Computed values

YTiGe (I4/mmm), (100) surface, 4.0 Å film
functional: DFT-r2SCAN
DOS within ~0.2 eV of EF: 0.637 states/eV per atom
spin polarization P close to the Fermi level: 54.59 %
max. atomic spin moment ms: 1.204 μB

LaPtAuAl₂, thin film exposing the (100) face, about 9 Å thick (on the ordered crystal's own axes), with Mg for the outermost Al
functional: DFT-PBEsol
DOS within ~0.2 eV of EF: 0.656 states/eV per atom

MnFeS₂ (P4̄m2), nanosheet, 1 layer
functional: HSE06+D3(BJ)
DOS within ~0.2 eV of EF: 0.307 states/eV per atom
spin polarization P close to the Fermi level: 98.63 %
max. atomic spin moment ms: 3.916 μB

BaY₄In₅ (P4/mmm), (110) surface, 10.7 Å film
functional: DFT-HSE06
DOS within ~0.2 eV of EF: 0.519 states/eV per atom

CoTeS (P3m1), nanosheet, 4 layers
functional: DFT-r2SCAN
DOS within ~0.2 eV of EF: 0.475 states/eV per atom

MgCu5 (C2/m), (100) surface, 3.9 Å film
functional: SG4
DOS within ~0.2 eV of EF: 0.328 states/eV per atom

AuPd2InSn2, (10-10) film, about 12 Å thick (on the ordered crystal's own axes), with Cu for the outermost Sn
functional: DFT-PBEsol
DOS within ~0.2 eV of EF: 0.404 states/eV per atom

Rb₄Hg₂O (C2/m)
functional: DFT-PBEsol
DOS within ~0.2 eV of EF: 0.356 states/eV per atom

Bi₃Te₂Se₂ (C2/m)
functional: TASK
DOS within ~0.2 eV of EF: 0.327 states/eV per atom

UCoAs₂ (P4/nmm), (100) surface, 7.8 Å film
functional: DFT-PBEsol
DOS within ~0.2 eV of EF: 1.700 states/eV per atom
spin polarization P close to the Fermi level: 56.75 %
max. atomic spin moment ms: 1.411 μB

CuAl₁₁ (C2/m), (100) surface, 21.7 Å film
functional: DFT-PBEsol
DOS within ~0.2 eV of EF: 0.390 states/eV per atom

Pd₅Se (C2/m), (100) surface, 3.8 Å film
functional: r2SCAN+SOC
DOS within ~0.2 eV of EF: 1.330 states/eV per atom

BaSrCuGe (R3m), (112̄0) surface, 4.3 Å film
functional: EV93
DOS within ~0.2 eV of EF: 0.675 states/eV per atom

MoPt₂Ag (P4/mmm)
functional: HISS+SOC
DOS within ~0.2 eV of EF: 0.384 states/eV per atom
average Fermi velocity: 6.834 10⁵ m/s

Ti₂PtNi₂, thin film exposing the (100) face, about 10 Å thick (on the ordered crystal's own axes)
functional: DFT-PBEsol
DOS within ~0.2 eV of EF: 0.728 states/eV per atom

Pt4Pd5Zn4, (110) film, about 14 Å thick (on the ordered crystal's own axes)
functional: optB88-vdW
DOS within ~0.2 eV of EF: 0.594 states/eV per atom

YGa₃Al₂ (P3̄m1), (112̄0) surface, 9.0 Å film
functional: DFT-PBEsol
remark: doubtful
DOS within ~0.2 eV of EF: 0.672 states/eV per atom

In₃Sn (Pm3̄m)
functional: r2SCAN-L
remark: doubtful
DOS within ~0.2 eV of EF: 0.407 states/eV per atom
average Fermi velocity: 11.25 10⁵ m/s

MgCoGe (P4/nmm), (100) surface, 5.8 Å film
functional: HISS
DOS within ~0.2 eV of EF: 0.431 states/eV per atom

Zr₃PtPd₂Zn₃ (P6̄2m), (101̄0) surface, 6.2 Å film
functional: DFT-PBEsol
DOS within ~0.2 eV of EF: 1.135 states/eV per atom

InGaTe, thin film exposing the (112̄0) face, about 8 Å thick
functional: optB88-vdW
DOS within ~0.2 eV of EF: 0.264 states/eV per atom

RhPt₂Zn, thin film exposing the (100) face, about 8 Å thick ({110} on the underlying tetragonal axes), with Ni for the outermost Pt
functional: DFT-r2SCAN
DOS within ~0.2 eV of EF: 1.144 states/eV per atom

Ni₅Si₂ (Cccm), (010) surface, 11.0 Å film
functional: HSE03
DOS within ~0.2 eV of EF: 0.418 states/eV per atom

Hf₅CN₄ (C2/m), (110) surface, 9.1 Å film
functional: DFT-r2SCAN
DOS within ~0.2 eV of EF: 0.315 states/eV per atom